Simulation summary

When YOCl (Pmmn) is calculated with rev-vdW-DF2, the electron effective mass is 0.91 mₑ.